At the PET-OMat-S (machine-learned potential) level, an Ag-for-Ru substitution (Ag_Ru) in La2RuCo3 [P63/mmc, hexagonal] (on 1 of 6 sublattice sites) shows a substitution energy E_sub of 0.19 eV.
At the MACE-MPA-0 (machine-learned potential) level, a neutral missing Au atom (v_Au) in Au2Sn3 [P63/mmc, hexagonal] (supercell size: 40 atoms, chemical potential limit: Sn-rich) shows a formation enthalpy of 0.34 eV.
At the HSE12 level, Nb3Ir4Zn [P4/mmm, tetragonal] shows a density of electronic states g(E) within roughly 0.2 eV on either side of the Fermi level of 0.603 states/eV per atom.
According to PBEsol+DMFT, the (001) facet of NiHfAs2 [Pnma, orthorhombic] (6.5 Å thick layer) has a largest paramagnetic-state d-shell local moment at long times of 0.105 Bohr magnetons, a max. d-shell μ_inst of 1.016 Bohr magnetons and a quasiparticle mass enhancement factor m*/mb of 1.171.
According to GGA-PBEsol, the (110) facet of FeCo2Ni [P4mm, tetragonal] (7.0 Å thick layer) has a density of electronic states g(E) within roughly 0.2 eV on either side of the Fermi level of 1.117 states/eV per atom, a spin polarization near the Fermi level of -65.59 % and a maximum atom-resolved spin moment of 2.947 Bohr magnetons.
According to vdW-DF2, a (0001) surface slab of FeCo4 (thickness ≈ 8 Å, indexed as {111} in the underlying cubic cell, Pt substituted for the outermost Co) has a vacuum work function of 5.32 eV.
According to r2SCAN+SOC, La6C2BiSb [Fm-3m, cubic] has a heat of formation of -0.69 eV per atom.
At the GGA-PBEsol level, a Fe-for-Si substitution (Fe_Si) (6-fold site) in Pt2Si3 [P63/mmc, hexagonal] (dopant: Fe, 16.7%) shows a density of electronic states g(E) within roughly 0.4 eV on either side of the Fermi level of 0.398 states/eV per atom, a spin polarization near the Fermi level of -1.43 %, a net magnetic moment of the simulation cell (spin only) of 2.843 Bohr magnetons and a maximum atom-resolved spin moment of 2.937 Bohr magnetons.
According to LDA, the (100) surface of PdAu2Zn6 [C2/m] (16.7 Å film) (remark: doubtful: it includes the strain energy of another functional's geometry) has a surface energy σ of 1.90 J m⁻².
At the PBEsol+DMFT level, Co7Ni [Fm-3m, cubic] shows a largest paramagnetic-state d-shell local moment at long times of 0.834 Bohr magnetons and a max. d-shell μ_inst of 1.635 Bohr magnetons.
According to r²SCAN, a neutral Ca interstitial (Ca_i) in CaLa3Te4 [Cmmm, orthorhombic] (32-atom cell, chemical potentials of the pure elements) has a formation enthalpy of 2.93 eV.
At the GGA-PBEsol level, a neutral Ge interstitial (Ge_i) in ordered Ge2.5Si1.5C3 [P1, triclinic] (28-atom cell, chemical potentials of the pure elements) shows a formation enthalpy of 3.90 eV.
According to HSE12, the (11-20) facet of ordered Sc0.5Al0.5N [P3m1, trigonal] (8.3 Å thick layer) has a calculated lowest direct bandgap of 3.611 eV.
According to r²SCAN, a Sn-for-As substitution (Sn_As) in ZrNi5As [P4/mmm, tetragonal] (on 1 of 4 sublattice sites) has a density of electronic states g(E) within roughly 0.4 eV on either side of the Fermi level of 0.403 states/eV per atom.
At the HSE06 level, a (110) film of TiTe4 (about 14 Å thick) shows a density of electronic states g(E) within roughly 0.2 eV on either side of the Fermi level of 0.201 states/eV per atom.
At the r²SCAN level, neutral Se on the S site (Se_S) in ordered Cd0.5Hg0.5S0.25Se0.75 [R3m, rhombohedral] (supercell size: 32 atoms) shows a mean radial shift ⟨Δr⟩ of the defect's first neighbours (negative if inward) of 0.076 Å and a maximum change in position of a host atom of 0.080 Å.